Simulation summary

Compound & System & Theory & Closest N-Cu approach [Å] & Bader-analysis charge state of the nitrogen solute (negative = electrons gained) [e] & Extra boundary-normal displacement of the grains compared with the clean boundary (positive = expansion) [Å] \\
\hline
fcc Cu Σ3(111)[1$\bar{1}$0] symmetric tilt GB (coherent twin) with N solute & interstitial dopant, areal concentration 3.01×10¹⁸ m⁻² & r2SCAN meta-GGA & 1.91 & -1.25 & 0.18 \\